Ga3Te2Se2 (C2/m, No. 12); PET-OMat-S (machine-learned potential); enthalpy of formation: -0.28 eV/atom
TiZr6Bi intermetallic (P-3, No. 147); MACE-MPA-0 (machine-learned potential); enthalpy of formation: -0.10 eV/atom
AgGaTeS (I212121, No. 24); r²SCAN; enthalpy of formation: -0.45 eV/atom
MoPtAgAl intermetallic (F-43m, No. 216); PET-OMat-S (machine-learned potential); enthalpy of formation: 0.02 eV/atom